Task: estimate the HISS result for K2CaMgAs2 (P-4m2) (remark: doubtful).
Answer: hole mass (harmonic mean over directions) 1.575 m_e

Q: What does hybrid DFT (HSE06) give for Rh₂CuPb (No. 225)?
A: The density of states within about 0.2 eV of the Fermi level is 0.306 states/eV per atom and the mean Fermi velocity is 6.647 10⁵ m/s.

Task: estimate the DFT (PBEsol) result for B₇N₅P₂ (No. 119).
Answer: calculated smallest direct gap 0.857 eV

Q: What does DFT (r2SCAN) give for Cs₂NaHgF₆ (No. 225) (at p = 4 GPa)?
A: The volume is 16.7 Å³ per atom.

Task: estimate the hybrid DFT (HSE06) result for Ga2PN (P4/mmm).
Answer: density of states within about 0.4 eV of the Fermi level 0.286 states/eV per atom and highest zone-centre vibration of the computed cell 408.8 cm⁻¹

In the lab, NbFe2 (P63/mmc) shows a formation enthalpy of -14.7 kcal/mol, or -0.212 eV/atom (298 K).
Task: estimate the PET-OMat-S (machine-learned potential) result for NbFe₂ (No. 139).
Answer: formation energy -0.01 eV per atom

Q: What does HISS give for KRuF6 (R-3) (remark: without LO-TO splitting)?
A: The highest zone-center phonon frequency is 705 cm⁻¹.

Q: What does PBEsol+DMFT give for TaCo₂P₂ (No. 164)?
A: The largest lasting moment of a d shell in the paramagnet is 0.105 μB, the largest instantaneous moment of a d shell is 1.353 μB and the mass enhancement of the quasiparticles is 1.202.

When N2 (cubic, Pa-3) is measured, the density is 1.035 g/cm³ (4.35 K, X-ray).
Q: What does r2SCAN+D3(BJ) give for nitrogen (N) (No. 2) (remark: doubtful)?
A: The lattice constant a is 4.020 Å, the lattice constant b is 4.023 Å, the lattice constant c is 5.216 Å, the density is 1.103 g/cm³, the mean distance to the nearest neighbour is 1.093 Å and the shortest distance from N to its first shell of neighbours is 1.093 Å.

Q: What does r2SCAN+rVV10 give for InSbGeTe₄ (No. 160) (+2% equibiaxial strain in (0001))?
A: The strain normal to the (0001) plane is -2.228 %.

Task: estimate the DFT (PBEsol) result for wurtzite AlP (P63mc) (+1.6% biaxial strain in the (0001) plane).
Answer: volume 20.9 Å³ per atom

Q: What does PET-OMAD-S (machine-learned potential) give for TiNb₂Pt (No. 40)?
A: The bulk modulus is 181 GPa.

Q: What does DFT (PBEsol) give for InSiCN (No. 156)?
A: The static dielectric constant is 11.5.

Task: estimate the MN12-SX result for MnAl₅ (No. 189) ((0001) biaxial strain, ε∥ = +1.5%, ε⊥ = 0).
Answer: calculated band gap 0.00 eV

Q: What does hybrid DFT (HSE06) give for SiGe4C (P3m1) (+0.75% uniaxial strain along [1-100])?
A: The density of states within about 0.2 eV of the Fermi level is 0.057 states/eV per atom, the energy relative to the unstrained cell is 0.456 meV/atom and the uniaxial stress, positive in tension is 1.067 GPa.

Task: estimate the DFT (r2SCAN) result for NaAg₂InCl₆ (No. 146) (-4.5% equibiaxial strain in (0001)) (remark: without LO-TO splitting).
Answer: highest zone-center phonon frequency 278 cm⁻¹